Q: What does PBE give for the CuSeS (100) surface [Pca2_1, orthorhombic] (slab thickness = 12.0 Å)?
A: The vacuum work function is 5.11 eV.